According to r²SCAN on r²SCAN+rVV10 geometries, intact adsorbed HCOOH on fluorinated m-HfO2(-111) slab with 18.3 F atoms per nm² of surface (at a coverage of 0.76/nm²) (remark: the surface is metastable, as it has a lower form; a bond of the surface opens) has a ΔE_vac relative to the adsorbate-free surface of -0.55 eV.

At the r²SCAN on r²SCAN+rVV10 geometries level, intact adsorbed acetic acid on clean (100)-oriented MgO surface (at a coverage of 0.71/nm²) (remark: at best metastable, as a reacted form is lower) shows a ΔE_vac relative to the adsorbate-free surface of -0.53 eV.

At the r²SCAN on r²SCAN+rVV10 geometries level, intact adsorbed BuPO3H2 on amorphous SiO2 surface at a coverage of 4.1 OH per nm² (at a coverage of 0.69/nm²) (remark: one small patch, and a learned potential made the glass; the surface is metastable, as it has a lower form) shows a ΔE_vac relative to the adsorbate-free surface of -0.11 eV.

According to r²SCAN on r²SCAN+rVV10 geometries, reacted MoO2Cl2 (turned into Cl2HMoO2 (with H from the slab, on Si)) on Si(110), with one H on each top Si atom (coverage 0.80 per nm²) (remark: other products may be lower) has a ΔE_vac relative to the adsorbate-free surface of 0.66 eV.